Calculated properties

gallium(III) nitride, Fe(Ga)-B(Ga) complex, charge 0, spin 5/2, about C1 symmetry, nucleus: Ga with 4 N at 1.94 to 1.95 Å, 3.17 Å from the atom with the most spin
functional: PBEsol on HSE06 geometries
⁶⁹Ga nuclear quadrupole coupling eQV_zz/h: 4.61 MHz
spin density integrated over the atom's Voronoi cell: 0.014 electrons

β-Ga2O3 (C2/m), Zr on Ga's site next to interstitial O, charge 0, spin 1/2, on the Ga site with 6 O at a mean 2.00 Å, about C1 symmetry, nucleus: Ga with 4 O at 1.83 to 1.89 Å, 2.38 Å from the atom with the most spin
functional: DD-PBE0 on HSE06 geometries
remark: this charge is never the stable one
⁶⁹Ga nuclear quadrupole coupling eQV_zz/h: 27.4 MHz
spin density integrated over the atom's Voronoi cell: -0.006 electrons